First-principles data

hexagonal GaTe (space group No. 194)
functional: DFT-r2SCAN
Frohlich coupling (hole): 0.27
Frohlich coupling (electron): 0.22

β-Ca2SiO4 (space group No. 14)
functional: DFT-r2SCAN
Frohlich coupling (hole): 12
Frohlich coupling (electron): 2.6

InS (space group Pnnm)
functional: DFT-r2SCAN
Frohlich coupling (hole): 0.88
Frohlich coupling (electron): 0.75

ordered W0.875Mo0.125Se2 (space group No. 187)
functional: DFT-r2SCAN
Frohlich coupling (hole): 0.020
Frohlich coupling (electron): 0.019

Tl2SiSe3 (space group No. 2)
functional: DFT-r2SCAN
Frohlich coupling (hole): 2.4
Frohlich coupling (electron): 1.9

DyAlO3 (space group Pnma)
functional: DFT-r2SCAN
Frohlich coupling (hole): 4.0
Frohlich coupling (electron): 3.6

CuGaTeSe (space group No. 9)
functional: DFT-r2SCAN
Frohlich coupling (hole): 0.20
Frohlich coupling (electron): 0.099

BaSr2PbF8 (space group I4/mmm)
functional: DFT-r2SCAN
Frohlich coupling (hole): 13
Frohlich coupling (electron): 7.9

beta-GaN
functional: DFT-r2SCAN
Frohlich coupling (hole): 0.95
Frohlich coupling (electron): 0.42

marcasite-type RuTe2 (space group No. 58)
functional: DFT-r2SCAN
Frohlich coupling (hole): 0.21
Frohlich coupling (electron): 0.30

MgZnSe2 (space group Pmc21)
functional: DFT-r2SCAN
Frohlich coupling (hole): 1.4
Frohlich coupling (electron): 0.56

CaZnP (space group No. 12)
functional: DFT-r2SCAN
Frohlich coupling (hole): 0.88
Frohlich coupling (electron): 0.67

ordered InAs0.25P0.75 (space group No. 215)
functional: DFT-r2SCAN
Frohlich coupling (hole): 0.27
Frohlich coupling (electron): 0.10

Mg2Si (space group No. 225)
functional: DFT-r2SCAN
Frohlich coupling (hole): 0.35
Frohlich coupling (electron): 0.25

zircon-type LuVO4 (space group I41/amd)
functional: DFT-r2SCAN
Frohlich coupling (hole): 5.6
Frohlich coupling (electron): 2.8

Lu4Zr3O12 (space group No. 1)
functional: DFT-r2SCAN
Frohlich coupling (hole): 8.1
Frohlich coupling (electron): 6.0